{"compound": "(010)-oriented MoWC surface", "space_group": "P2₁2₁2", "system": "7.8 Å film", "method": "PBE", "density of states within about 0.2 eV of the Fermi energy [states/eV per atom]": 0.671}
{"compound": "(112̄0)-oriented ordered CuTe₀.₅Se₀.₅ surface", "space_group": "P6̄m2", "system": "10.1 Å film", "method": "PBEsol", "density of states within about 0.2 eV of the Fermi energy [states/eV per atom]": 0.608}
{"compound": "rock-salt AlAs", "space_group": "Fm-3m", "system": "(001) surface, 13.1 Å film", "method": "PBE", "density of states within about 0.2 eV of the Fermi energy [states/eV per atom]": 0.390}
{"compound": "TiWGe2Si2", "space_group": "C2", "system": "(100) surface, 8.3 Å film", "method": "PBEsol", "density of states within about 0.2 eV of the Fermi energy [states/eV per atom]": 0.558}
{"compound": "FeCo4", "space_group": "C2/m", "method": "PBEsol", "density of states within about 0.2 eV of the Fermi energy [states/eV per atom]": 1.004, "spin polarization near E_F [%]": -65.37, "largest local spin magnetic moment μ_spin [μB]": 2.480}
{"compound": "orthorhombic WP₂", "method": "LDA", "density of states within about 0.2 eV of the Fermi energy [states/eV per atom]": 0.183}
{"compound": "(001)-oriented gamma-CuTi-type AgZr surface", "system": "19.6 Å film", "method": "r2SCAN", "density of states within about 0.2 eV of the Fermi energy [states/eV per atom]": 0.855}
{"compound": "CoNiSi2", "space_group": "Pmc21", "system": "(010) surface, 11.5 Å film", "method": "PBE", "density of states within about 0.2 eV of the Fermi energy [states/eV per atom]": 0.498}
{"compound": "SnGeSe4", "space_group": "P2/m", "system": "sheet, 2 layers", "method": "LDA", "remark": "doubtful", "density of states within about 0.2 eV of the Fermi energy [states/eV per atom]": 0.129}
{"compound": "(110)-oriented AuCoMn₂ surface", "space_group": "P4/mmm", "system": "4.2 Å film", "method": "PBEsol", "remark": "not the ground state; doubtful", "density of states within about 0.2 eV of the Fermi energy [states/eV per atom]": 0.690, "spin polarization near E_F [%]": -25.16}
{"compound": "(010)-oriented AlNb surface", "space_group": "Cmmm", "system": "6.4 Å film", "method": "r2SCAN+rVV10", "density of states within about 0.2 eV of the Fermi energy [states/eV per atom]": 0.635}
{"compound": "hexagonal Pd2Ge", "space_group": "P-62m", "method": "LDA", "density of states within about 0.2 eV of the Fermi energy [states/eV per atom]": 0.211}
{"compound": "(110)-oriented WNbTaC₃ surface", "space_group": "I4mm", "system": "8.8 Å film", "method": "PBE", "density of states within about 0.2 eV of the Fermi energy [states/eV per atom]": 0.471}
{"compound": "(100)-oriented CaBe2Ge2-type Ni₂ThP₂ surface", "system": "8.1 Å film", "method": "r2SCAN", "density of states within about 0.2 eV of the Fermi energy [states/eV per atom]": 0.444}
{"compound": "TiNbGeSi3", "space_group": "C2", "system": "(100) surface, 6.3 Å film", "method": "r2SCAN", "density of states within about 0.2 eV of the Fermi energy [states/eV per atom]": 0.525}
{"compound": "rock-salt ZrN", "space_group": "Fm-3m", "system": "(001) surface, 4.6 Å film", "method": "RPBE", "density of states within about 0.2 eV of the Fermi energy [states/eV per atom]": 0.355}
{"compound": "(100)-oriented orthorhombic RuB₂ surface", "system": "11.4 Å film", "method": "PBEsol", "density of states within about 0.2 eV of the Fermi energy [states/eV per atom]": 0.262}
{"compound": "(101)-oriented ThCr2Si2-type Ru₂BaAs₂ surface", "system": "7.8 Å film", "method": "r2SCAN", "density of states within about 0.2 eV of the Fermi energy [states/eV per atom]": 0.820}
{"compound": "(001)-oriented Nb₂ZrCN₂ surface", "space_group": "I4/mmm", "system": "20.0 Å film", "method": "PBEsol", "density of states within about 0.2 eV of the Fermi energy [states/eV per atom]": 0.347}
{"compound": "LaSr", "system": "thin film exposing the (112̄0) face, about 8 Å thick, with Ba for the outermost Sr", "method": "PBEsol", "density of states within about 0.2 eV of the Fermi energy [states/eV per atom]": 1.865}
{"compound": "(010)-oriented Cr₃VB₃C surface", "space_group": "Amm2", "system": "5.9 Å film", "method": "PBEsol", "remark": "doubtful", "density of states within about 0.2 eV of the Fermi energy [states/eV per atom]": 0.809}
{"compound": "ordered Mg₀.₂₅Cd₀.₇₅", "space_group": "Pm3̄m", "method": "PBEsol", "density of states within about 0.2 eV of the Fermi energy [states/eV per atom]": 0.369, "average electron speed at the Fermi level [10⁵ m/s]": 11.87}
{"compound": "(100)-oriented CuZrSiP surface", "space_group": "P4/nmm", "system": "5.3 Å film", "method": "r2SCAN", "density of states within about 0.2 eV of the Fermi energy [states/eV per atom]": 0.674}
{"compound": "Al", "method": "PBE", "density of states within about 0.2 eV of the Fermi energy [states/eV per atom]": 0.406, "average electron speed at the Fermi level [10⁵ m/s]": 14.30}
{"compound": "W₂Ti", "space_group": "Fmmm", "method": "LDA", "density of states within about 0.2 eV of the Fermi energy [states/eV per atom]": 0.989, "average electron speed at the Fermi level [10⁵ m/s]": 4.648}
{"compound": "(110)-oriented MnTe surface", "space_group": "Fm3̄m", "system": "7.9 Å film", "method": "PBEsol", "remark": "not the ground state", "density of states within about 0.2 eV of the Fermi energy [states/eV per atom]": 0.790, "spin polarization near E_F [%]": -19.35, "largest local spin magnetic moment μ_spin [μB]": 4.048}
{"compound": "(010)-oriented TiSi surface", "space_group": "Cmmm", "system": "16.7 Å film", "method": "PBEsol", "density of states within about 0.2 eV of the Fermi energy [states/eV per atom]": 0.670}
{"compound": "(110)-oriented Al₂NiMn surface", "space_group": "P4/mmm", "system": "5.9 Å film", "method": "LDA", "density of states within about 0.2 eV of the Fermi energy [states/eV per atom]": 0.718, "spin polarization near E_F [%]": -15.12, "largest local spin magnetic moment μ_spin [μB]": 2.303}
{"compound": "(110)-oriented ordered K₀.₅Na₀.₅Au surface", "space_group": "P4/mmm", "system": "10.7 Å film", "method": "LDA", "density of states within about 0.2 eV of the Fermi energy [states/eV per atom]": 0.229}
{"compound": "W5Mo", "space_group": "Cmmm", "method": "PBE", "density of states within about 0.2 eV of the Fermi energy [states/eV per atom]": 0.496}
{"compound": "(112̄0)-oriented Cr₂SbTe surface", "space_group": "P6̄m2", "system": "6.0 Å film", "method": "PBEsol", "density of states within about 0.2 eV of the Fermi energy [states/eV per atom]": 0.571, "spin polarization near E_F [%]": 29.38, "largest local spin magnetic moment μ_spin [μB]": 3.269}
{"compound": "SnZrTe", "space_group": "P4/nmm", "method": "PBEsol", "remark": "doubtful", "density of states within about 0.2 eV of the Fermi energy [states/eV per atom]": 0.210}